DFT (r2SCAN) gives Cd₄SSe₂Te (P3m1, No. 156) (biaxially strained by +0.75% in the (0001) plane) a lattice constant a of 4.404 angstrom, a cell parameter along the c axis of 14.18 angstrom, a crystal density of 5.351 g/cm3, an average nearest-neighbor distance of 2.648 angstrom, a minimum first-shell coordination distance d_min of Se of 2.668 angstrom and a longest Se–X distance (X = first-shell neighbor) of 2.677 angstrom.

DFT (PBE) predicts that Zn4TeSe3 (P-43m) has a calculated band gap of 0.97 eV.

MACE-MPA-0 (machine-learned potential) gives Ge7S2Se5 (R-3m) a compression modulus of 64 GPa.

DFT (PBE) predicts that BiGa (P4/mmm, No. 123) (lattice parameters set to GaSb values) has an average nearest-neighbor distance of 3.256 angstrom and a Bi-site bond length averaged over the 12 nearest neighbours of 3.259 angstrom.

DFT (PBEsol) gives a two-dimensional (2D) nanosheet of Se₄SnZr (both in-plane lattice constants changed by +0.75%) a work function φ of 6.03 eV.

DFT (PBEsol) predicts that a two-dimensional (2D) nanosheet of MoSe₃TeTi (lattice parameters set to WMoSe₃Te values) has an average nearest-neighbor distance of 2.543 angstrom, a vertical distance between the top and bottom atoms of 3.571 angstrom and a Ti-site bond length averaged over the 6 nearest neighbours of 2.560 angstrom.

DFT (PBEsol) predicts that ClCsIRb (P4mm, No. 99) (biaxially strained by -3.6% in the (001) plane) has an average electron effective mass of 0.38 m₀.

HSE06@PBE gives a two-dimensional (2D) nanosheet of Hf₂S₄Se₂Zr (uniaxial strain of +1.6% parallel to the shortest primitive vector) an E_vac − E_VBM of 6.63 eV.

DFT (PBE) predicts that NaS (Pm-3m, No. 221) has a DOS within ~0.2 eV of EF of 0.874 states/eV per atom and a mean Fermi velocity ⟨vF⟩ of 5.091 10⁵ m/s.

DFT (PBE) predicts that O₈ScSi₂Ta (I-4m2, No. 119) (uniaxial strain ∥ [001]: +2%, transverse dimensions constant) has a harmonic average of the effective mass of holes over crystal directions of 2.459 m₀, a strain energy Es of 6.055 meV atom⁻¹ and a uniaxial normal stress (compression negative) of 8.863 GPa.

DFT (PBE) predicts that alpha-quartz SiO2 (P3221) (-3.6% uniaxial strain along [0001]) has a total (electronic + ionic) dielectric constant of 4.6. As measured, unstrained SiO2 (hexagonal, P3121) has a static permittivity of 4.5 (at 1 MHz).

PBE+D3(BJ) gives ordered InSe₀.₆₂₅S₀.₃₇₅ (P3m1, No. 156) (shear strain of +0.75% between the [1-100] and [11-20] directions) a strain energy Es of 0.105 meV atom⁻¹ and a τ of 0.170 GPa.